DFT results

| Formula | Symmetry | Functional | Remark | Result |
|---|---|---|---|---|
| V₃W/HfO₂ stack | - | r2SCAN | a learned potential made the glass | work function Φ of the detached electrode 3.90 eV; work of separation with slabs frozen at the interface geometry 3.48 J/m2 |
| ZrSi on an AlAs(110) substrate | - | r2SCAN | - | energy per unit interface area 0.0679 J/m2 |
| F-43m BN(110) on F-43m GaN(110) | - | r2SCAN+rVV10 with HSE06 band edges | - | Ev(film) - Ev(substrate) 0.681 eV; Ec(film) - Ec(substrate) 3.47 eV |
| fcc Ag(111) on a hexagonal TaSi₂(0001) substrate | - | r2SCAN+rVV10 | - | work per unit area to separate the interface into two free surfaces 2.36 J/m2; minimum atom–atom distance between film and substrate 2.73 Å; contact potential Vc 0.489 eV |
| Ag(001)/HfSiO₄(100) (zircon structure) | - | r2SCAN+rVV10 | this method failed a lab check: a work of adhesion's change between two substrates | reversible work per unit area to separate the interface into two free surfaces 0.720 J/m2; effective work of adhesion min(W_sep, 2γ_metal) 0.721 J/m2; Young's contact angle 116 ° |
| P63/mmc Mg(10-10) on I-42m Cu2ZnGeS4(103), fit 3 | - | r2SCAN+rVV10 | this method failed a lab check: work of separation | work per unit area to separate the interface into two free surfaces 1.35 J/m2 |
| orthorhombic SiS₂(010) on an orthorhombic SrBi₂Ta₂O₉(100) substrate | - | r2SCAN+rVV10 | - | work per unit area to separate the interface into two free surfaces 0.304 J/m2; minimum atom–atom distance between film and substrate 3.10 Å; interface dipole potential -0.754 eV |
| ZnAlAsS | R3m | r2SCAN | - | shear modulus 40 GPa; Young's modulus 102 GPa |
| a-SiO₂/a-HfO₂ (oxide layer: 50% Ac + 50% Ga) | - | r2SCAN | a learned potential made the glass | Vth shift -0.332 V; increase in total thickness (Δd) 2.71 Å; energy difference ΔE per cation relative to the parent oxide crystal -0.314 eV |
| cubic YP(100)/cubic SrO(100) contact | - | r2SCAN+rVV10 with HSE06 band edges | this method failed a lab check: a barrier's change between two metals on one substrate | n-type barrier height 2.40 eV; p-type barrier height 2.38 eV |
| R-3m MgB9N(0001) on R-3c FeBO3(0001) | - | r2SCAN+rVV10 with HSE06 band edges | - | Ev(film) - Ev(substrate) 1.86 eV; Ec(film) - Ec(substrate) 0.480 eV |
| cubic V₃Sb(110) on a trigonal TiTe₂(0001) substrate | - | r2SCAN+rVV10 | - | work per unit area to separate the interface into two free surfaces 2.37 J/m2; minimum atom–atom distance between film and substrate 2.56 Å; contact potential Vc -1.16 eV |